BaGaH (space group R3̄m) by DFT (PBEsol) -> ρph(300 K) along the most conductive axis 50.07 micro-ohm cm, ρ_max/ρ_min over crystal directions 1.64, phonon-limited electrical resistivity at 77 K from the Ziman formula 10.59 micro-ohm cm, phonon-limited temperature coefficient of resistivity α (300 K) 0.37 % per K, Drude transport lifetime τtr at T = 300 K 13.1 fs, Drude plasma frequency ωp from PBEsol 2.54 eV